Calculated properties

Compound	Symmetry	Method	Total magnetic moment per atom [Bohr magnetons per atom]
KIr2B2H	I4mm	r2SCAN	0.00
tetragonal HfO6PbSn	P4_2nm, tetragonal	HSE06+D3	0.00
tetragonal CuI4La	I4_1/a, tetragonal	r2SCAN	0.00
orthorhombic InNi2Y2	Cmmm, orthorhombic	r2SCAN	0.00
orthorhombic B4NiY	Cmmm, orthorhombic	r2SCAN	0.00
tetragonal Cu2LiSe4V	P-42m, tetragonal	r²SCAN+rVV10	0.00
schafarzikite-type O4Sb2Zn	-	r²SCAN+rVV10	0.00
Na3BaLaO4	Cm	r2SCAN	0.00